First-principles data

| compound | symmetry | case | theory | result |
|---|---|---|---|---|
| SrPd3Ge2 | Imma, orthorhombic | - | r²SCAN | total magnetic moment per atom 0.00 μB per atom |
| RbNaO | P4/nmm | ion: Na, by: vacancy | the learned potential PET-MAD (on structures that it relaxed and DFT didn't) | sodium vacancy migration energy Em (machine-learning interatomic potential) 0.40 eV |
| Rh3Sn | I4/mmm, tetragonal | non-spin-polarized | r²SCAN | mean atomic volume 15.1 Å³ per atom |
| Zr4MoCoSi2 | I4/mcm, tetragonal | - | r²SCAN | mean atomic volume 17.6 Å³ per atom |
| TaRhSn | P63/mmc, hexagonal | - | r²SCAN | D_calc 12.99 g cm⁻³; energy above the lowest-energy combination of other phases 231 meV/atom; crystal binding energy relative to isolated atoms 5.84 eV atom⁻¹; DOS(EF) 0.60 per eV per atom |
| CoB2O4 | Pc, monoclinic | - | r²SCAN+U | E_form -2.26 eV atom⁻¹ |
| Na2NiAs2 | Cmcm | - | r²SCAN | mean atomic volume 20.9 Å³ per atom |
| LiV2O5 | P1, triclinic | element: Li | r²SCAN+U | E_hull after complete Li extraction 12 meV/atom |
| MgMnO3 | Pnma, orthorhombic | - | GGA-PBE | total magnetic moment per atom 0.00 μB per atom |
| EuZn2Si2 | I4/mmm | - | r²SCAN | mean atomic volume 18.2 Å³ per atom |
| Rb3LaF6 | P-31c, trigonal | - | HSE06 | calculated direct gap Eg^dir 7.89 eV |
| antiperovskite Mn4N | Pm-3m | double counting: fixed, kelvin: 600 | PBEsol+DMFT at 600 K with a fixed double counting | magnetic-ion share of the DMFT DOS at the gap edge where that share is smaller (0 if gapless or if a wide band sets the gap) 0.0 % |